Computed values

formula & space group & case & theory & remark & result \\
\hline
AuCr4GeC2 & P-6m2 & Sb replacing Cr (site 2 of 2), 1 in 16 & r2SCAN & doubtful: the cells may be in different spin or electronic states, so their differences needn't come from the stated change & cell parameter a 3.025 Å; unit-cell parameter c 12.94 Å; mean distance between the dopant and its 3 nearest neighbours 2.468 Å; volume change per atom 13.15 % \\
zinc-blende HgSe & F-43m & Ni replacing Hg, 1 in 16 & r2SCAN+rVV10 & - & net μ_spin per cell 2.074 Bohr magnetons; maximum local spin moment 1.233 Bohr magnetons \\
TiMo2S6 & Cm & Bi substituting for Mo (site 2 of 2), 1 in 6 & LDA & - & electronic density of states near the Fermi level (within about 0.4 eV) 0.419 states/eV per atom \\
OsMo2Te4 & P-1 & - & PBEsol & doubtful: the gap is so narrow that the bands may be inverted & hole effective mass m_h* harmonically averaged over directions 0.563 m₀ \\
ZrTi2Ni9 & R-3m & (0001) surface, 18.7 Å film & r2SCAN & - & work function Φ 4.96 eV \\
CdSe & Fm-3m & Ru substituting for Cd, 3.7% Ru & B1WC & - & net μ_spin per cell 0.017 Bohr magnetons; maximum local spin moment 0.020 Bohr magnetons \\
TlSnCl3 & P-1 & Bi substituting for Sn, 1 in 6 & rVV10 & - & cell parameter a 4.375 Å; cell parameter along the b axis 8.183 Å; unit-cell parameter c 8.710 Å; mean distance between the dopant and its 5 nearest neighbours 2.893 Å; volume change per atom 1.704 % \\
Mo5Nb3Ti & Imm2 & - & r2SCAN & - & atomic volume 16.4 Å3/atom \\
NiZr3 & Cmcm & Zn replacing Ni, 1 in 6 & BEEF-vdW & - & electronic density of states near the Fermi level (within about 0.4 eV) 1.144 states/eV per atom \\
Al3PtLa2 & R-3m & Sn replacing Al, 1 in 12 & TM & doubtful: it includes the strain energy of another functional's geometry & energy of substitution -0.34 eV \\
CdHg2SeTe2 & Imm2 & (100) surface, 11.3 Å film & r2SCAN & - & E_vac − E_CBM 4.50 eV \\
FeZr2Sc & - & (001)-oriented slab, about 8 Å thick (on the ordered crystal's own axes), with Mn for the outermost Fe & r2SCAN & - & electronic density of states near the Fermi level (within about 0.2 eV) 1.232 states/eV per atom \\
(100)-oriented Ga5N2P3 surface & Imm2 & 5.4 Å film & HSE06 & - & surface energy σ 0.88 J m-2 \\
ordered Mg0.875Zn0.125O & P4/mmm & neutral O vacancy (site 1 of 4), 32-atom cell, from the pure elements & PBEsol+D3(BJ) & doubtful: it includes the strain energy of another functional's geometry & formation energy 6.33 eV \\
(100)-oriented ZnAgMg2Ba surface & I4mm & 4.6 Å film & r2SCAN+SOC & - & work function Φ 2.76 eV \\
1T-TaS2 & - & Pb replacing Ta, 1 in 18 & rVV10 & - & energy of substitution 3.41 eV \\